First-principles data

Task: estimate the DD-RSH-CAM result for an erbium substitutional on zirconium in HfZrO₄ (Cmmm, no. 65).
Answer: distance of the Er atom from the lattice site, charge +1 0.11 angstrom